Simulation summary

compound, system, theory, remark, result
Nb on Al's site in a stack of amorphous Al2O3 between Mo(110) electrodes with 6.2 more O per nm², "at interface 1, 2.1 Å from the electrode's outer plane, bonded to 5 O, 8.9×10¹³ per cm²", GGA-PBEsol, one site in one model; not checked against measurements, formation energy at the electrode's Fermi level (against bcc Nb and fcc Al) 1.24 eV
vacant O site in a stack of (010)-oriented monoclinic HfO2 between TiN(001) contacts with 7.5×10¹⁴ more O atoms per cm², "in the m-HfO2 dielectric, 4.4 Å from the terminating plane of the electrode at interface 2, first shell of 3 Hf, density per area 9.4×10¹³ cm⁻²", LAK, one site in one model; not checked against measurements, "defect formation energy, EF set by the metal electrode, μ from the total energy of the O2 molecule 4.96 eV; scavenging energy of this site's O into the electrode onto an inner N site, the displaced N moving towards or into the interface (negative if favorable) 4.38 eV; scavenging energy for moving this site's O into an existing N vacancy in the electrode (negative = favourable) -0.23 eV; energy cost of taking O from this site to the nearer interface (negative = energy gain) 2.71 eV"
Al on Zr's site in a stack of monoclinic ZrO2(010) between TiN(001) electrodes with 5.5 more O per nm², "5.9 Å from the electrode's outer plane at interface 1, in the monoclinic ZrO2, at a site bonded to 7 O, 9.2×10¹³ per cm²", HSE06, one site in one model; a hybrid's energy for a metal is a doubtful reference; not checked against measurements, "formation enthalpy at the electrode's Fermi energy, relative to fcc Al and hcp Zr metals 2.35 eV"
O vacancy in TaN(001)/a-HfO2/TaN(001), "distance to the outermost electrode plane 5.7 Å, interface 2, in am-HfO2, coordination 4 Hf, sheet density 8.0×10¹³ cm⁻²", HSE06, one site in one model; not checked against measurements, "defect formation energy, EF set by the metal electrode, μ from the total energy of the O2 molecule 6.15 eV; energy cost of moving oxygen from this site to an interstitial site deep in the electrode (negative when favourable) 5.62 eV; scavenging energy for moving this site's O into an existing N vacancy in the electrode (negative = favourable) 4.61 eV; energy cost of taking O from this site to the nearer interface (negative = energy gain) 2.01 eV"
O vacancy in a stack of orthorhombic Hf0.5Zr0.5O2 between TiN(111) electrodes, "in orthorhombic Hf0.5Zr0.5O2, 3.6 Å from the outermost electrode plane at interface 2, site coordinated by 2 Hf and 1 Zr, 6.3×10¹³ cm⁻²", HSE06, one site in one model; includes a false magnetism of the electrode; far spins add noise; not checked against measurements, "defect formation energy, EF set by the metal electrode, μ from the total energy of the O2 molecule 6.21 eV; energy cost of moving oxygen from this site to an interstitial site deep in the electrode (negative when favourable) 7.49 eV; scavenging energy for moving this site's O into an existing N vacancy in the electrode (negative = favourable) 1.83 eV; energy cost of taking O from this site to the nearer interface (negative = energy gain) 0.71 eV"